## SrReSi (P4/nmm)
DFT (LDA) results
N(E) within ~0.4 eV of E_F: 0.854 states/eV per atom

## zirconium iron aluminum silicide Zr3FeAl3Si2 (P31m), neutral Fe-on-Si antisite (FeSi), simulation box of 27 atoms
DFT (LDA) results
N(E) within ~0.4 eV of E_F: 0.505 states/eV per atom

## CoCrAs2 (Pmn21)
DFT (LDA) results
N(E) within ~0.4 eV of E_F: 0.837 states/eV per atom
spin polarisation of the electronic states near the Fermi level: -10.25 %
highest spin magnetic moment among all atomic sites: 2.186 Bohr magnetons

## Hf5Si4 (P41212), Ti substituting for Hf (6-fold site), 1 in 20
optPBE-vdW results
N(E) within ~0.4 eV of E_F: 0.523 states/eV per atom

## Rh3In intermetallic (I4/mmm), In-site Tl (TlIn), 1 out of 8
SOGGA results
N(E) within ~0.4 eV of E_F: 1.073 states/eV per atom

## Co7Cu intermetallic (R-3m), Co-site Fe (FeCo) (site 4 of 4), x_Fe = 14.3%
SCAN+rVV10 results
N(E) within ~0.4 eV of E_F: 0.684 states/eV per atom
spin polarisation of the electronic states near the Fermi level: -60.92 %
net μ_spin per cell: 13.49 Bohr magnetons
highest spin magnetic moment among all atomic sites: 2.773 Bohr magnetons

## rhombohedral CuLaO3, Cu-site As (AsCu), 1 out of 8
DFT-r2SCAN results
N(E) within ~0.4 eV of E_F: 0.260 states/eV per atom

## Pt2CuAl intermetallic (P4/mmm), Al-site Si (SiAl), 1 out of 8
DFT-r2SCAN results
N(E) within ~0.4 eV of E_F: 0.206 states/eV per atom

## IrGaO4 (I41md)
DFT-r2SCAN results
N(E) within ~0.4 eV of E_F: 0.355 states/eV per atom

## lanthanum indium germanide La2InGe2 (P4/mbm)
DFT (LDA) results
N(E) within ~0.4 eV of E_F: 0.489 states/eV per atom

## In3Te4 (R-3m)
r2SCAN+SOC results
N(E) within ~0.4 eV of E_F: 0.232 states/eV per atom

## BaIrCu intermetallic (C2/m), Ba-site Sr (SrBa), 1 out of 12
DFT-HSE06 results
N(E) within ~0.4 eV of E_F: 0.279 states/eV per atom